{"compound": "ScInAl2N4", "space_group": "P3m1", "system": "-3% uniaxial strain along [0001], other dimensions held", "method": "LDA", "computed smallest valence-to-conduction band gap at the same k-point [eV]": 1.935}
{"compound": "Mo3 Se5 Te1", "space_group": "Cm", "method": "rev-vdW-DF2", "computed smallest valence-to-conduction band gap at the same k-point [eV]": 1.275}